{"formula": "Ca3MgZn2N2Bi2", "sg": "Pm, No. 6", "xc": "DFT-LDA", "calculated VBM–CBM gap [eV]": 0.00}
{"formula": "Li5HF4", "sg": "R-3m, No. 166", "case": "under biaxial strain of +3% in the (0001) plane", "xc": "r2SCAN meta-GGA", "calculated VBM–CBM gap [eV]": 5.96}
{"formula": "Cu4ZnHgGe2S2Se6", "sg": "Cm, No. 8", "case": "under biaxial strain of +1.5% in the (001) plane", "xc": "HSE06 hybrid DFT", "calculated VBM–CBM gap [eV]": 0.76}
{"formula": "Ba2Zn2Sn", "sg": "C2/c", "case": "on the lattice of Ba2Au2Sn", "xc": "HSE06 hybrid DFT", "calculated VBM–CBM gap [eV]": 0.00}
{"formula": "B5P2Bi2Sb", "sg": "R3m, No. 160", "case": "under biaxial strain of -2.4% in the (11-20) plane", "xc": "vdW-DF2", "remark": "doubtful: so small a gap may close between the k-points", "calculated VBM–CBM gap [eV]": 0.07}
{"formula": "KAlTe2", "sg": "Immm, No. 71", "xc": "DD-r2SCANH", "calculated VBM–CBM gap [eV]": 2.64}
{"formula": "Pb2Hg2SSe3", "sg": "R3m, No. 160", "xc": "LDA+U", "remark": "doubtful: the gap is so narrow that the bands may be crossed or inverted", "calculated VBM–CBM gap [eV]": 0.06}
{"formula": "sulphur", "sg": "P2_1/c, No. 14", "case": "under biaxial strain of +2% in the (010) plane", "experiment": "unstrained S (Fddd): band gap 2.6 eV (300 K)", "xc": "revM06", "calculated VBM–CBM gap [eV]": 4.99}
{"formula": "In6GaN7", "sg": "R3, No. 146", "xc": "HSE06 hybrid DFT", "calculated VBM–CBM gap [eV]": 0.74}
{"formula": "BP", "sg": "P63/mmc", "case": "+1.5% biaxial strain in the (0001) plane, other dimensions held", "experiment": "unstrained BP (adamantine, F-43m): band gap 2.0 eV (300 K)", "xc": "HLE17", "calculated VBM–CBM gap [eV]": 1.28}
{"formula": "Ge3Si3C2", "sg": "Pm, No. 6", "case": "under biaxial strain of +1% in the (001) plane", "xc": "HSE06 hybrid DFT", "calculated VBM–CBM gap [eV]": 0.00}
{"formula": "In6N4PAs", "sg": "P3m1", "case": "+2% biaxial strain in the (0001) plane", "xc": "BLYP", "calculated VBM–CBM gap [eV]": 0.00}
{"formula": "As4S5", "sg": "P21/m", "xc": "GW (G0W0@r2SCAN)", "calculated VBM–CBM gap [eV]": 3.22}
{"formula": "In3Ga5Se5S3", "sg": "P3m1, No. 156", "case": "under biaxial strain of -0.75% in the (0001) plane", "xc": "r2SCAN+D3(BJ)", "calculated VBM–CBM gap [eV]": 1.41}
{"formula": "ScTiRu6B", "sg": "I-4m2, No. 119", "xc": "TM", "calculated VBM–CBM gap [eV]": 0.00}
{"formula": "Ba2CdB2O6", "sg": "R-3m", "xc": "WC", "calculated VBM–CBM gap [eV]": 3.17}
{"formula": "Hf2Zr3N4", "sg": "P-3m1", "case": "+3% biaxial strain in the (0001) plane, other dimensions held", "xc": "r2SCAN meta-GGA", "calculated VBM–CBM gap [eV]": 0.00}
{"formula": "La6IrO12", "sg": "R-3, No. 148", "case": "under biaxial strain of +3% in the (0001) plane", "xc": "HSE06 hybrid DFT", "calculated VBM–CBM gap [eV]": 2.21}
{"formula": "C10H16N4O4", "sg": "P2_1/c, No. 14", "case": "under an applied pressure of 2 GPa", "xc": "DSH", "calculated VBM–CBM gap [eV]": 6.89}
{"formula": "LiRhSe2", "sg": "P-3m1, No. 164", "xc": "r2SCAN meta-GGA", "calculated VBM–CBM gap [eV]": 0.77}
{"formula": "TiRuRhAl", "sg": "F-43m, No. 216", "xc": "HSE03", "calculated VBM–CBM gap [eV]": 0.36}
{"formula": "CuMoO4-III", "sg": "P-1", "xc": "HSE06 hybrid DFT", "remark": "not the ground state; doubtful", "calculated VBM–CBM gap [eV]": 2.72}
{"formula": "Li2HgSiS3Se", "sg": "Cm", "case": "Cm order with 67% unlike pairs", "xc": "SCAN0", "calculated VBM–CBM gap [eV]": 3.47}
{"formula": "Sb4S2Se3Te", "sg": "Pm", "case": "on the lattice of In4S2Se3Te", "xc": "HSE06+D3(BJ)", "calculated VBM–CBM gap [eV]": 0.38}